compound  space group  case  functional  remark  result
single interstitial W atom in a-Zr2Al2O7  -  charge +5, Fermi level at mid-gap, mean over cells' lowest sites  HSE06 on r2SCAN geometries  not checked against measurements; a learned potential made the glass  E_sol vs. isolated W atom -6.99 eV
tetragonal TiAl (titanium aluminide)  P4/mmm  free-standing 2.31 nm thick (111) film, indices of the four-atom cell, 10 atomic layers, 300 K, current along [1-10]  PBEsol on rescaled r2SCAN geometries  not checked against measurements; a lower magnetic state may have been missed; functionals differ widely on its moments  ballistic conductance per unit width G/W 17.6 G₀/nm; area-normalized ballistic conductance 0.594 ×10¹⁵ S/m²; ballistic G/A as a fraction of the bulk value 0.669; σ/σ_bulk (same constant τ) 0.470; percentage of ballistic conductance carried by majority-spin electrons 47 %
zinc-blende Si0.5Ge0.5  -  Cr on the Si site, an ordered alloy, charge -1, spin 3/2, about C3v symmetry, nucleus: Ge with 3 Si at 2.37 to 2.40 Å and 1 Cr at 2.46 Å, 2.46 Å from the atom with the most spin, mean of 3 alike  DD-PBE0 on HSE06 geometries  may be spin-contaminated  Voronoi spin population of the atom -0.089 electrons
InMe3 adsorbed on bare InAs(110)  -  coverage 0.64 per nm², intact  ωB97M-V//r2SCAN+rVV10  the same calculation in r2SCAN+rVV10 missed its lab check; partly dissociated, with a bond stretched by over 18%; at best metastable, as a reacted form is lower in r2SCAN+rVV10  adsorption energy (negative if bound) -1.29 eV
corundum (aluminum oxide)  -  Li on the Al site, charge -1, spin 1/2, about C1 symmetry  PBEsol on HSE06 geometries  -  sum of Al atomic spin populations -0.01 electrons; sum of Li atomic spin populations 0.00 electrons; sum of O atomic spin populations 1.00 electrons
wurtzite BeO  P63mc  F on O's site, net spin 1 μB at charge -2 and 0 μB at charge -3, in a metastable form at charge -3  HISS  one charge is never the lowest (negative U)  generalized coordinate change ΔQ, charge states -2/-3 2.86 amu^½ Å; max. atomic displacement, -2/-3 0.47 Å
bixbyite In2O3  Ia-3  Co on In's site, on the In site with 6 O neighbours at a mean 2.18 Å, net spin 1 μB at charge +1 and 2 μB at charge 0, in a metastable form at charge 0  r²SCAN  a lower electronic state was found; such barriers missed their lab check, and real ones can be far lower  classical electron capture barrier at charge +1 from the configuration coordinate diagram 0.05 eV; Marcus-theory energy barrier to electron capture, initial charge +1 0.04 eV
amorphous SiO2 containing 1.4 free OH per nm²  -  top Si atom (originally bonded to 4 O) carrying 3 dmae (the surface has 3 H on its O atoms; dmae = 2-dimethylaminoethoxide), 1.45 nm² cell  r2SCAN+rVV10  a state is an ion pair, not a neutral adsorbed molecule; another Si also takes a fifth neighbour, which the equation doesn't show; crowded by its periodic images; one patch of a glass that a learned potential made; the site is in a strained three-membered ring; the surface is metastable, as it has a lower form  Bader charge q of the silicon atom 3.33 e; total Bader charge of the ligands -2.35 e; outward relaxation of the Si atom 2.52 Å; no. of Si-surface bonds left 0
hexagonal gallium nitride  -  vacancy on the Ga sublattice neighboring B on the Ga site, charge 0, C1 symmetry, local vibrational mode: the 2nd highest of 6  HSE06 at r2SCAN's lattice  the ground state's spin is unsure; may lie within the host's longitudinal optical band  vibrational frequency in the harmonic approximation 778 1/cm
surface reaction SiHCl3_ad → SiCl3_ad + H_ad on Si-terminated NbSi2(10-12) in the presence of 9.1 coadsorbed Cl per nm²  -  1.53 nm² cell  rev-vdW-DF2  this method missed its lab check on clean surfaces' barriers; the surface itself rearranges; the layer rearranges into a lower form than its reference; an adsorbed state may be short-lived; the layer has a lower arrangement that the search missed; counts from the reactant's rearranged layer; the top may be too high, as its layer is in a higher form than the reactant's; the search may have missed a lower arrangement of the layer; may include a further rebuilding of the surface  transition-state energy relative to the adsorbed reactant 1.75 eV
bare Ru(0001)  -  band of the skeletal bend at CH bonded to two C and Ru (mixed with the skeletal bend at CH bonded to two C and two Ru; antisymmetric Ru-C stretch of CH bonded to two C and Ru; the 4th highest in wavenumber of 4 such; one mode per cell) at the reacting site after the step RuCp2 → C10H9Ru* + H* (RuCp2 dissociates at a C-H bond of a ring), 1.0 nm² cell  rev-vdW-DF2  not checked against measurements; the product may have lower forms  infrared intensity I_⊥ (per cell, field perpendicular to the surface plane) 0.0 km/mol
germanium (100) (clean p(2×2) asymmetric-dimer starting surface, HF uptake 1.6 nm⁻²)  -  recoil ejection of GeF from the surface, kick along the outward normal to the group GeF as a whole, which has 3 Ge-Ge bonds to the surface and whose Ge lies 1.68 Å below the highest atom, 1.28 nm² cell at 0 K  r²SCAN  Bader's method divides the host's own bonds unreliably  pre-recoil Bader charge Q_B of the Ge that receives the kick 0.63 e; avg. Bader charge (bonded Ge neighbors, pre-kick) 0.06 e
beta-silicon nitride  -  P on the Si site neighboring Hf on the Si site, charge -3, atom: Hf with 6 N at 1.94 to 2.85 Å, part of the defect  HSE06 ΔSCF on r2SCAN geometries  such values missed their lab check, which had only other elements; the frozen core may make Hf's shifts 10 to 20% too large  Hf 4f core-level shift with respect to Hf_Si in the 0 charge state -1.79 eV
Sn_1 on clean NiAl(110)  -  unreacted with the surface  RPBE  the same calculation in r2SCAN+rVV10 missed its lab check  adatom binding energy E_b, free-atom reference (positive = bound) 3.13 eV
HfH(NH)F* → HfHF* + NH* on Hf/N-terminated HfN(100)  -  -  RPBE//rev-vdW-DF2  this method puts whole depositions too far uphill  ΔE_rxn (species adsorbed separately) 1.86 eV
Cu2O  Pn-3m  Cl on O's site next to Cl on O's site, charge 0, atom: Cl with 6 Cu at 2.33 to 2.75 Å and 1 O at 2.84 Å, part of the defect  r2SCAN ΔSCF  such values missed their lab check, which had only other elements; less sure, as charge may have moved towards the hole  Cl 2p core-level shift with respect to Cl_O in the +1 charge state -3.11 eV; Cl 2p XPS shift due to final-state effects (referenced to chlorine substituting for oxygen in the +1 charge state) -0.07 eV